Computed values

Calculations on ThCr2Si2-type Pd2SrSb2 (r2SCAN structure) with HSE06 hybrid DFT yield a ρ₀λ product along a (constant mean free path approximation) of 18.3 ×10⁻¹⁶ Ω m², a ρλ along the c axis at constant λ of 11.8 ×10⁻¹⁶ Ω m² and a ρλ (constant λ, from direction-averaged σ) of 15.4 ×10⁻¹⁶ Ω m².
Calculations on Li2LaTa2O7 (space group I4/mmm) (r2SCAN structure) with LAK yield a ρ₀λ product along a (constant mean free path approximation) of 26.3 ×10⁻¹⁶ Ω m², a ρλ along the c axis at constant λ of 12300 ×10⁻¹⁶ Ω m² and a ρλ (constant λ, from direction-averaged σ) of 39.4 ×10⁻¹⁶ Ω m².
With HSE06 hybrid DFT, we obtain for monoclinic Ni3Ta (r2SCAN structure, axes a < b < c) a ρλ (constant λ, from direction-averaged σ) of 23.1 ×10⁻¹⁶ Ω m².
With HSE06 hybrid DFT, we obtain for hexagonal In9Ni2K (space group P6/mmm, #191) (r2SCAN structure) a ρ₀λ product along a (constant mean free path approximation) of 26.9 ×10⁻¹⁶ Ω m², a ρλ along the c axis at constant λ of 16.8 ×10⁻¹⁶ Ω m² and a ρλ (constant λ, from direction-averaged σ) of 22.4 ×10⁻¹⁶ Ω m².
Calculations on Hf2Si (space group I4/mcm) with TASK (remark: not checked against measurements) yield a ρ₀λ product along a (constant mean free path approximation) of 33.7 ×10⁻¹⁶ Ω m², a ρλ along the c axis at constant λ of 11.9 ×10⁻¹⁶ Ω m² and a ρλ averaged over directions at constant λ of 21.0 ×10⁻¹⁶ Ω m².
Calculations on hexagonal Pt5La (space group P6/mmm, #191) (r2SCAN structure) with r2SCAN + SOC yield a ρ₀λ product along a (constant mean free path approximation) of 18.1 ×10⁻¹⁶ Ω m², a ρλ along the c axis at constant λ of 8.22 ×10⁻¹⁶ Ω m² and a ρλ (constant λ, from direction-averaged σ) of 12.9 ×10⁻¹⁶ Ω m².
Calculations on hexagonal AlZnY (space group P63/mmc, #194) (r2SCAN structure) with r2SCAN meta-GGA yield a ρ₀λ product along a (constant mean free path approximation) of 14.4 ×10⁻¹⁶ Ω m², a ρλ along the c axis at constant λ of 18.4 ×10⁻¹⁶ Ω m² and a ρλ (constant λ, from direction-averaged σ) of 15.5 ×10⁻¹⁶ Ω m².
Calculations on hexagonal Sn4Rh6B (space group P63/mmc, #194) (r2SCAN structure) with DFT (PBEsol) yield a ρ₀λ product along a (constant mean free path approximation) of 49.3 ×10⁻¹⁶ Ω m², a ρλ along the c axis at constant λ of 22.0 ×10⁻¹⁶ Ω m² and a ρλ (constant λ, from direction-averaged σ) of 34.9 ×10⁻¹⁶ Ω m².
With DFT (PBEsol), we obtain for tetragonal Bi2Pd2Sr (space group P4/nmm, #129) (r2SCAN structure) (remark: without dispersion, so weakly bound layers or chains may lie too far apart) a ρ₀λ product along a (constant mean free path approximation) of 15.3 ×10⁻¹⁶ Ω m², a ρλ along the c axis at constant λ of 39.5 ×10⁻¹⁶ Ω m² and a ρλ (constant λ, from direction-averaged σ) of 19.2 ×10⁻¹⁶ Ω m².
Calculations on BaMg2Si2 (space group I4/mmm) (r2SCAN structure) with r2SCAN meta-GGA yield a ρ₀λ product along a (constant mean free path approximation) of 59.2 ×10⁻¹⁶ Ω m², a ρλ along the c axis at constant λ of 78.3 ×10⁻¹⁶ Ω m² and a ρλ (constant λ, from direction-averaged σ) of 64.4 ×10⁻¹⁶ Ω m².
Calculations on rock-salt LuTe (space group Fm-3m) (r2SCAN structure) with DFT (PBEsol) (remark: without dispersion, so weakly bound layers or chains may lie too far apart; the lattice has imaginary phonons at 295 K in one or more functionals) yield a ρ₀λ figure of merit in the constant-mean-free-path approximation of 11.4 ×10⁻¹⁶ Ω m².
Calculations on CsCl-type PdCa (space group Pm-3m, #221) (r2SCAN structure) with r2SCAN + SOC yield a ρ₀λ figure of merit in the constant-mean-free-path approximation of 17.1 ×10⁻¹⁶ Ω m².